Computed values

Pb5Mg3S7Se (R3m, #160) was studied in PBEsol, where its heat of formation equals -0.84 eV/atom.
Hf6CN5 (P-3m1, #164) was studied in WC, where its average volume per atom equals 11.6 A^3/atom.